DFT results

DFT (r2SCAN) run on orthorhombic La₂YRhAl₃Si₂ in Amm2 finished: unscreened plasma energy of the conduction electrons = 2.69 eV, minimum unscreened ħω_p over polarizations = 2.31 eV, lowest plasmon energy = 14.21 eV, solar absorptivity of the opaque material = 49 %, luminous transmittance of a 10 nm thick film = 20 %, width of the photon-energy range with hyperbolic dispersion = 0.00 eV
DFT (r2SCAN) run on Heusler Ru2MnSi in Fm-3m finished: unscreened plasma energy of the conduction electrons = 3.93 eV, lowest plasmon energy = 20.11 eV, solar absorptivity of the opaque material = 47 %, luminous transmittance of a 10 nm thick film = 18 %, average imaginary part of the interband relative permittivity (800–2500 nm) = 17
DFT (r2SCAN) run on cubic In₇Sn in Fm-3m finished: unscreened plasma energy of the conduction electrons = 8.98 eV, plasmonic quality factor −ε1/ε2 at 633 nm = 2.4, solar absorptivity of the opaque material = 10 %, luminous transmittance of a 10 nm thick film = 13 %, average imaginary part of the interband relative permittivity (800–2500 nm) = 47
DFT (r2SCAN) run on orthorhombic Sr₂Pt₂Au in Immm finished: unscreened plasma energy of the conduction electrons = 4.00 eV, minimum unscreened ħω_p over polarizations = 3.17 eV, lowest plasmon energy = 7.44 eV, plasmonic quality factor −ε1/ε2 at 633 nm = 0.17, solar absorptivity of the opaque material = 51 %, luminous transmittance of a 10 nm thick film = 41 %
DFT (r2SCAN) run on SrRhGa3 in I4mm finished: unscreened plasma energy of the conduction electrons = 5.38 eV, minimum unscreened ħω_p over polarizations = 4.53 eV, lowest plasmon energy = 12.92 eV, plasmonic quality factor −ε1/ε2 at 633 nm = 1.2, solar absorptivity of the opaque material = 30 %, luminous transmittance of a 10 nm thick film = 35 %
DFT (r2SCAN) run on tetragonal Sr₂MgAg₄Sn₃ in P-4m2 finished: unscreened plasma energy of the conduction electrons = 4.46 eV, minimum unscreened ħω_p over polarizations = 4.17 eV, lowest plasmon energy = 10.93 eV, plasmonic quality factor −ε1/ε2 at 633 nm = 0.40, solar absorptivity of the opaque material = 40 %, luminous transmittance of a 10 nm thick film = 37 %
DFT (r2SCAN) run on orthorhombic Ti₃CuO in Cmcm finished: unscreened plasma energy of the conduction electrons = 2.86 eV, minimum unscreened ħω_p over polarizations = 1.76 eV, lowest plasmon energy = 15.25 eV, plasmonic quality factor −ε1/ε2 at 633 nm = 0.08, solar absorptivity of the opaque material = 43 %, luminous transmittance of a 10 nm thick film = 24 %
DFT (r2SCAN) run on Y4Pt2Ag in R-3m finished: unscreened plasma energy of the conduction electrons = 3.70 eV, lowest plasmon energy = 11.59 eV, plasmonic quality factor −ε1/ε2 at 633 nm = 0.84, solar absorptivity of the opaque material = 42 %, luminous transmittance of a 10 nm thick film = 54 %, width of the photon-energy range with hyperbolic dispersion = 0.00 eV